Formula  Space group  System  Theory  Remark  Result
zinc-blende GaAs  F-43m  O on As's site next to Si on Ga's site, charge -1, spin 1/2, about Cs symmetry, nucleus: Ga with 4 As at 2.44 to 2.46 Å, 4.37 Å from the atom with the most spin, mean of 2 alike  r2SCAN on HSE06 geometries  this charge is never the stable one  net unpaired spin inside the atomic Voronoi polyhedron 0.013 electrons
rutile SnO2  P42/mnm  Nb on Sn's site next to Zn on Sn's site, charge 0, spin 1/2, about Cs symmetry, nucleus: Sn with 6 O at 2.01 to 2.14 Å, 2.14 Å from the atom with the most spin  r2SCAN on HSE06 geometries  -  net unpaired spin inside the atomic Voronoi polyhedron -0.007 electrons
Si2N2O  Cmc21  Mn on Si's site, charge -2, spin 5/2, about C1 symmetry, nucleus: Si with 3 N at 1.64 to 1.75 Å and 1 O at 1.65 Å, 3.01 Å from the atom with the most spin, mean of 2 alike  DD-PBE0 on HSE06 geometries  -  net unpaired spin inside the atomic Voronoi polyhedron 0.012 electrons
HfSiO<sub>4</sub>  I4<sub>1</sub>/amd, No. 141  complex of P incorporated on the Si sublattice and Ti incorporated on the Hf sublattice, charge 0, spin 1/2, about C2v symmetry, nucleus: O with 1 Si at 1.62 Å, 1 Hf at 2.10 Å and 1 Ti at 2.14 Å, 2.14 Å from the atom with the most spin, mean of 2 alike  r2SCAN on HSE06 geometries  -  net unpaired spin inside the atomic Voronoi polyhedron 0.008 electrons
InGaZnO4  P2/m  W on In's site, Ga and Zn ordered in rows, charge +1, spin 1, on the In site with 6 O at a mean 2.19 Å, about C2h symmetry, nucleus: W with 6 O at 2.02 to 2.13 Å, part of the defect and with the most spin  PBEsol on HSE06 geometries  sensitive to the k-mesh  net unpaired spin inside the atomic Voronoi polyhedron 1.325 electrons
zinc-blende InP  F-43m  Na on In's site, charge -1, spin 1/2, about C3v symmetry, nucleus: In with 4 P at 2.50 to 2.58 Å, 5.17 Å from the atom with the most spin, mean of 6 alike  HSE06  -  net unpaired spin inside the atomic Voronoi polyhedron -0.001 electrons
zincblende SiGe  -  complex of Ga incorporated on the Si sublattice and an interstitial H atom, an ordered alloy, charge -1, spin 1/2, about Cs symmetry, nucleus: Si with 4 Ge at 2.39 to 2.40 Å, 8.23 Å from the atom with the most spin, mean of 2 alike  HSE06  this charge is never the stable one; probably depends on the cell's size  net unpaired spin inside the atomic Voronoi polyhedron 0.016 electrons; N<sub>s</sub>↑ − N<sub>s</sub>↓ in the atom's PAW sphere 0.003 electrons; PAW-sphere p spin population of the atom 0.004 electrons
monoclinic ZrO<sub>2</sub>  -  complex of Mg incorporated on the Zr sublattice and Nb incorporated on the Zr sublattice, charge -2, spin 1/2, about C1 symmetry, nucleus: Nb with 7 O at 1.99 to 2.28 Å, part of the defect and with the most spin  HSE06  -  net unpaired spin inside the atomic Voronoi polyhedron 0.758 electrons; N<sub>s</sub>↑ − N<sub>s</sub>↓ in the atom's PAW sphere 0.006 electrons; PAW-sphere p spin population of the atom 0.006 electrons; atomic d spin population ρ<sub>d</sub> (PAW sphere) 0.741 electrons
α-quartz SiO2  P3221  P on Si's site next to S on O's site, charge 0, spin 1/2, about C1 symmetry, nucleus: Si with 3 O at 1.61 to 1.62 Å and 1 S at 2.06 Å, 3.32 Å from the atom with the most spin  r2SCAN on HSE06 geometries  this charge is never the stable one  net unpaired spin inside the atomic Voronoi polyhedron 0.007 electrons
hexagonal La2O3  P-3m1  Si on La's site next to Zr on La's site, charge +1, spin 1/2, about Cs symmetry, nucleus: La with 7 O at 2.37 to 2.72 Å, 5.76 Å from the atom with the most spin, mean of 2 alike  PBEsol on HSE06 geometries  this charge is never the stable one  net unpaired spin inside the atomic Voronoi polyhedron 0.002 electrons
baddeleyite-type HfO<sub>2</sub>  -  complex of Y incorporated on the Hf sublattice and an interstitial Cu atom, charge -1, spin 1/2, about C1 symmetry, nucleus: Cu with 3 O at 1.94 to 2.19 Å and 4 Hf at 2.57 to 2.75 Å, part of the defect and with the most spin  r2SCAN on HSE06 geometries  this charge is never the stable one  net unpaired spin inside the atomic Voronoi polyhedron 0.269 electrons
hafnium zirconium oxide (HfZrO<sub>4</sub>)  Pc, No. 7  complex of Ta incorporated on the Hf sublattice and an O-site vacancy, polar orthorhombic phase, Hf and Zr in alternate (001) planes, charge 0, spin 1/2, on the O site with 2 Hf and 2 Zr at a mean 2.19 Å, about C1 symmetry, nucleus: Ta with 6 O at 2.03 to 2.18 Å, part of the defect and with the most spin  PBEsol on HSE06 geometries  -  net unpaired spin inside the atomic Voronoi polyhedron 0.454 electrons
3C-SiC  F-43m  interstitial Si, 3C polytype, charge +2, spin 1, about C3v symmetry, nucleus: C with 4 Si at 1.82 to 1.90 Å, 3.66 Å from the atom with the most spin, mean of 9 alike  r2SCAN on HSE06 geometries  the ground state is unsure; the cell is far too small for this state  net unpaired spin inside the atomic Voronoi polyhedron 0.008 electrons
diamond-cubic Ge  Fd-3m, No. 227  Bi–vacancy pair, at the measured lattice, charge -2, spin 1/2, about Cs symmetry, nucleus: Ge with 3 Ge at 2.44 to 2.45 Å and 1 Bi at 2.73 Å, 4.62 Å from the atom with the most spin, mean of 2 alike  r2SCAN on HSE06 geometries  probably depends on the cell's size; sensitive to the k-mesh  net unpaired spin inside the atomic Voronoi polyhedron 0.022 electrons
hexagonal BN  -  complex of C incorporated on the B sublattice and Si incorporated on the B sublattice, at the measured lattice, charge +1, spin 1/2, about C1 symmetry, nucleus: Si with 3 N at 1.68 to 1.74 Å, part of the defect and with the most spin  DD-PBE0 on HSE06 geometries  -  net unpaired spin inside the atomic Voronoi polyhedron 0.573 electrons
beta-Si<sub>3</sub>N<sub>4</sub>  P6<sub>3</sub>/m, No. 176  interstitial Ag atom, charge -2, spin 1/2, about Cs symmetry, nucleus: Ag with 6 N at 2.55 to 2.89 Å and 5 Si at 2.63 to 2.92 Å, part of the defect, 2.7 Å from the atom with the most spin  r2SCAN on HSE06 geometries  this charge is never the stable one  net unpaired spin inside the atomic Voronoi polyhedron 0.135 electrons